r2SCAN+SOC gives the (110) face of beryllium thallium chloride BeTlCl3 (#12) (13.5 Å slab) an EA of 2.89 eV.
DFT-HSE06 gives the (110) face of gallium vanadium oxide Ga2V2O7 (#12) (14.6 Å slab) (remark: doubtful: the cells may be in different spin or electronic states, so their differences needn't come from the stated change) an EA of 4.62 eV.
DFT-HSE06 predicts that the (001) face of potassium samarium fluoride KSmF4 (#62) (7.7 Å slab) has an EA of 2.21 eV.
HISS+SOC predicts that the (100) face of intermetallic BaMgBi2 (#129) (4.7 Å slab) has an EA of 2.83 eV.
DFT-r2SCAN predicts that the (110) face of AcOH (#216) (10.3 Å slab) has an EA of 0.64 eV.
DFT-HSE06 predicts that the (100) face of gallium aluminum nitride GaAl4N5 (#82) (13.9 Å slab) has an EA of 4.49 eV.
DFT-HSE06 predicts that the (10-10) face of strontium cadmium oxide Sr2CdO3 (#164) (9.2 Å slab) has an EA of 2.13 eV.
HISS predicts that the (001) surface of LiCaAs (Pnma) (7.8 Å film) has an EA of 1.67 eV.
DFT-HSE06 predicts that the (010) surface of KTaO3 (C2/c) (10.6 Å film) has an EA of 2.13 eV.
DFT-PBEsol predicts that the (110) face of CdSiN2 (#122) (6.7 Å slab) has an EA of 4.21 eV.
HSEsol gives the (11-20) surface of BaIrAlO6 (P312) (10.1 Å film) an EA of 5.68 eV.
DFT (LDA) predicts that the (110) surface of CaSiN2 (I-42d) (7.4 Å film) has an EA of 1.62 eV.
DFT-r2SCAN gives the (11-20) face of Sr2CN2F2 (#164) (6.0 Å slab) an EA of 0.84 eV.
DFT-HSE06 predicts that the (110) surface of NbMnIrAl (F-43m) (8.6 Å film) (remark: doubtful) has an EA of 4.52 eV.
DFT-r2SCAN gives the (11-20) face of beryllium zinc selenide BeZn3Se4 (#160) (3.9 Å slab) an EA of 2.95 eV.
DFT-PBEsol predicts that the (11-20) face of radium oxide RaO (#194) (7.8 Å slab) has an EA of 0.97 eV.
DFT-HSE06 gives the (100) face of cesium calcium iodide Cs2CaI4 (#139) (6.0 Å slab) an EA of 1.53 eV.
HSEsol predicts that a sheet of Tl5InS4 (C2/m) (2 layers) has an EA of 3.82 eV.
DFT-r2SCAN predicts that the (11-20) face of magnesium cadmium sulfide Mg2Cd3S5 (#166) (7.5 Å slab) has an EA of 4.24 eV.
r2SCAN+D3(BJ) predicts that the (010) surface of MgZn3O4 (P21/m) (6.0 Å film) has an EA of 4.15 eV.
DFT (LDA) predicts that the (11-20) surface of YInSnBr6 (P312) (3.7 Å film) has an EA of 3.70 eV.
DFT-HSE06 gives the (001) face of sodium uranium oxide Na4UO5 (#87) (4.6 Å slab) an EA of 1.15 eV.
r2SCAN+D4 predicts that the (110) face of Na5Cl4Br (#12) (7.6 Å slab) has an EA of 1.63 eV.
DFT-HSE06 gives a (001) film of Ni4ZnO5 (about 7 Å thick ({110} on the underlying cubic axes), with Co for the outermost Ni) (remark: doubtful) an EA of 3.27 eV.